Simulation summary

cubic TiRu3 in Pm-3m, no. 221 was studied in DFT-r2SCAN, where its formation enthalpy equals -0.2 eV/atom. monoclinic B2Al2NAs3 in C2, no. 5 was studied in MS1, where its formation enthalpy equals -0.3 eV/atom. tetragonal Mg6PtAg in I4/mmm, no. 139 was studied in PET-OMat-S (machine-learned potential), where its formation enthalpy equals -0.3 eV/atom. trigonal MgHg7SSe7 in P3m1, no. 156 was studied in PET-MAD-S 1.6 (machine-learned potential), where its formation enthalpy equals -0.4 eV/atom. Within DFT-PBEsol, orthorhombic In3P2As in Pmn21, no. 31 is found to have a formation enthalpy of -0.2 eV/atom. In experiments on InAsO4 (phase not stated), the formation enthalpy is -233.8 kcal/mol (298 K). Within DFT-r2SCAN, orthorhombic InAsO4 in Cmmm, no. 65 is found to have a formation enthalpy of -1.4 eV/atom. orthorhombic YCuAg in Cmcm, no. 63 was studied in DFT-PBEsol, where its formation enthalpy equals -0.3 eV/atom. Within AM05, tetragonal CaZrCu2 in P4/mmm, no. 123 is found to have a formation enthalpy of 0.0 eV/atom. K2Ag2ZrS4 in C222 was studied in DFT-PBEsol, where its formation enthalpy equals -1.0 eV/atom. Experiment gives Mo2N (phase not stated) a formation enthalpy of -19.5 kcal/mol, or -0.2819 eV/atom (298 K). Within LAK, orthorhombic Mo2N in Pmmn, no. 59 (remark: doubtful: it includes the strain energy of another functional's geometry) is found to have a formation enthalpy of -0.3 eV/atom. Within r²SCAN+rVV10, orthorhombic Hg4CdSe4Te in Imm2, no. 44 is found to have a formation enthalpy of -0.3 eV/atom. Within MACE-MPA-0 (machine-learned potential), trigonal AlIr2Sn2 in P-3m1, no. 164 is found to have a formation enthalpy of -0.4 eV/atom. Within MS1, triclinic Zr2Ta3Nb3O12 in P1, no. 1 is found to have a formation enthalpy of -2.7 eV/atom. Within r²SCAN+rVV10, hexagonal MoSeTe in P63mc, no. 186 is found to have a formation enthalpy of -0.3 eV/atom. Within DFT-PBEsol, matlockite-type PbFI is found to have a formation enthalpy of -1.6 eV/atom. Within MACE-MPA-0+D3(BJ) (machine-learned potential), K3LuBr6 in C2/m is found to have a formation enthalpy of -2.1 eV/atom. Within rVV10, Sb4SeTe5 in C2/m is found to have a formation enthalpy of -0.1 eV/atom. cubic Ni2SnGe3 in Pn-3m, no. 224 was studied in DFT-HSE06, where its formation enthalpy equals -0.1 eV/atom. monoclinic MoW5Ru2C2N2 in C2, no. 5 was studied in DFT-r2SCAN, where its formation enthalpy equals 0.0 eV/atom. trigonal Cd2Pb2STe3 in P3m1, no. 156 was studied in DFT (LDA), where its formation enthalpy equals -0.3 eV/atom. orthorhombic Y2ScAlN4 in Pmmm, no. 47 was studied in vdW-DF3-opt1 (remark: doubtful: it includes the strain energy of another functional's geometry), where its formation enthalpy equals -1.7 eV/atom. monoclinic Sn4Se5S3 in Cm, no. 8 was studied in DFT-PBEsol, where its formation enthalpy equals -0.4 eV/atom. Within DFT-r2SCAN, monoclinic Mg6SSe5 in C2/m, no. 12 is found to have a formation enthalpy of -1.5 eV/atom. Within DFT-HSE06, BaAg2P2 in I4/mmm (remark: doubtful: it includes the strain energy of another functional's geometry) is found to have a formation enthalpy of -0.5 eV/atom.